Rh2ZnIn2 in P4/mbm, no. 127, point defect Zn_In×, calculated in a cell of 30 atoms | mBEEF | density of states within about 0.4 eV of the Fermi energy 0.378 states/eV per atom